DFT results

According to SevenNet-l3i5 (machine-learned potential), Zr6RuSi2 (P-62m) has a single-crystal elastic constant C44 of 48.03 GPa, a Hill-averaged Poisson ratio of 0.348, a vL (polycrystal) of 5.156 km/s, an isotropic aggregate VS of 2.487 km/s and a θD from the mean sound velocity of 306.4 K. At the PET-OMat-S (machine-learned potential) level, Au1 Ni5 (P4/mmm, #123) shows a Hill-averaged shear modulus GH of 63.05 GPa, a Young's modulus (Voigt–Reuss–Hill average) of 170.0 GPa, a single-crystal elastic constant C11 of 279.5 GPa, a single-crystal elastic constant C12 of 131.8 GPa, a single-crystal elastic constant C13 of 167.1 GPa and a single-crystal elastic constant C33 of 201.4 GPa. At the r2SCAN+SOC level, Bi1 Th1 (Pm-3m, #221) shows an electronic DOS in a window of about ±0.2 eV centered on the Fermi energy of 1.108 states/eV per atom, a ⟨vF⟩ of 3.353 10⁵ m/s, a Hill-averaged shear modulus GH of 27.90 GPa, a Young's modulus (Voigt–Reuss–Hill average) of 74.71 GPa, a single-crystal elastic constant C11 of 110.3 GPa and a single-crystal elastic constant C12 of 60.82 GPa. At the revTPSS level, Hf2 Sn3 Te10 (P-3m1, #164) shows an electronic DOS in a window of about ±0.4 eV centered on the Fermi energy of 0.375 states/eV per atom. At the optB88-vdW level, TaRu5Si4 (P4/mmm) shows an electronic DOS in a window of about ±0.2 eV centered on the Fermi energy of 0.375 states/eV per atom. According to PBEsol, Cd8 Se3 Te5 (P3m1, #156) has an E_form of -0.43 eV atom⁻¹. At the PBEsol level, Pt3Cu7 (Cm) shows a volume per atom of 12.6 Å^3/atom. At the HSE06+BSE level, C8H5ClN4 (P-1) (+1% biaxial strain in the (001) plane) shows an electron–hole binding energy of the lowest direct excitonic state of 2.007 eV. According to r2SCAN, Cd5 Mg1 S4 Te2 (P3m1, #156) has an E_form of -0.78 eV atom⁻¹. According to r2SCAN, Co5 Nb1 (Cmmm, #65) (AFM, alternating (100) planes) has a total magnetic moment per atom of 0.00 μB/atom. According to PET-MAD-S 1.6 (machine-learned potential), Hg2Zn3SSe4 (R3m) has a lowest zone-center optical phonon frequency (negative if imaginary) of 19.14 cm-1. According to PBEsol, C1 Fe2 V1 (Pna21, #33) has a total magnetic moment per atom of 0.28 μB/atom. At the PBEsol level, Hg2Cd5S7 (I-4m2) shows a calculated smallest direct gap of 0.425 eV. According to HLE17, Hg1 Se1 Sn1 Te1 (P63mc, #186) has a me* of 0.21 mₑ. According to r2SCAN, a sheet of NbSeTe (on the lattice of MoSeTe) has a calculated band-gap energy of 0.00 eV. According to r2SCAN, Mg3Cd3S4Se2 (P3m1) (-1.5% biaxial strain in the (0001) plane) has a volume per atom of 24.7 Å^3/atom. According to PET-OMAD-S (machine-learned potential), Al5 Ru1 Ti1 (P4/mmm, #123) ((001)-plane biaxial strain: -1%) has a total energy per atom referenced to zero strain of 1.822 meV atom⁻¹ and a ⟨σ∥⟩ (tension positive) of -1.857 GPa. At the WC level, Fe1 Nb4 Ta3 (P4/mmm, #123) (nonmagnetic calculation) (remark: doubtful: it includes the strain energy of another functional's geometry) shows an energy difference E − E(FM start) of 44.01 meV per Fe atom. According to HSE06+D3, Ga4 In2 Se1 Te5 (Cm, #8) ((010)-plane biaxial strain: -1.5%) has a lattice parameter a of 17.60 angstrom, a lattice parameter b of 4.138 angstrom, a lattice constant c of 10.51 angstrom, a mass per unit volume of 5.484 g/cm^3, an average nearest-neighbor distance of 2.598 angstrom and a shortest Se–X distance (X in the first shell) of 2.441 angstrom. According to M11, C6H8Cl6Cu2N4 (P-1, #2) ((001)-plane biaxial strain: -0.8%) (remark: not the ground state) has a total magnetic moment per atom of 0.08 μB/atom. At the PBEsol level, tetragonal SrZrO3 (I4/mcm) shows a lowest zone-center optical phonon frequency (negative if imaginary) of -88.12 cm-1, a mean electronic dielectric constant ε∞ of 4.678, an orientationally averaged refractive index in the long-wavelength limit of 2.163 and a birefringence (ne − no) of 0.034. Measurements on MgAl2O4 (Fd-3m) find a shear modulus of 112 GPa (ceramic, 298 K, dense, grain size 10 um) and a Young's modulus of 273 GPa (ceramic). Measurements on MgAl2O4 (cubic, Fd-3m) find a Poisson's ratio of 0.268 (293 K, polycrystal average from single-crystal data). Measurements on MgAl2O4 (spinel, Fd-3m) find a longitudinal speed of sound of 9.785 km/s (298 K, zero-pressure intercept of fit to high-pressure data, sideband fluorescence) and a transverse speed of sound of 5.68 km/s (mean value for mineral). According to PBEsol, MgAl2O4 (Cmcm) has a Hill-averaged shear modulus GH of 126.6 GPa, a Young's modulus (Voigt–Reuss–Hill average) of 315.9 GPa, a Hill-averaged Poisson ratio of 0.247, a vL (polycrystal) of 9.786 km/s and an isotropic aggregate VS of 5.670 km/s. According to r2SCAN, O2 Te1 Y2 (I4/mmm, #139) has a static dielectric constant ε0 of 23.2. At the HSE06 level, O12 Sn3 Sr1 Ti4 (Amm2, #38) (under uniaxial strain of -1.5% in the [010] direction, other dimensions fixed) shows a calculated smallest direct gap of 2.337 eV. At the MACE-MPA-0 (machine-learned potential) level, Ag1 Ca2 Cu1 La2 Pd2 (Cm, #8) shows a volume per atom of 25.7 Å^3/atom. According to r2SCAN, As1 Cd2 Sb3 Sn2 (C2, #5) ((100) in-plane biaxial strain of -2.25%, no out-of-plane cell relaxation) (remark: doubtful: the gap is so narrow that the bands may be crossed or inverted) has a calculated smallest direct gap of 0.046 eV. At the HSE06 level, Ba3Sr3Zn2CdGe3 (Imm2) shows a volume per atom of 31.8 Å^3/atom. According to HSE06, Fe3 Mn1 Te4 (P-42m, #111) has a total magnetic moment per atom of 0.12 μB/atom. According to PET-OMAD-S (machine-learned potential), O6 Sb1 Sr2 Ta1 (Fm-3m, #225) (pressurized to 6 GPa) has a ΔH relative to R-3 of 107.5 meV atom⁻¹. At the PBEsol+DMFT level, Co7 Ni2 (P-31m, #162) shows a largest paramagnetic-state d-shell local moment at long times of 0.971 Bohr magnetons, a maximum instantaneous local moment of a d shell of 1.659 Bohr magnetons and a quasiparticle mass enhancement of 2.341. According to AM05, Cd1 S1 Se1 Sn1 (P2/m, #10) has a volume per atom of 23.6 Å^3/atom. At the r2SCAN level, C6H18Cr2N12 (R-3, #148) (pressurized to 4 GPa) shows a total magnetic moment per atom of 0.16 μB/atom.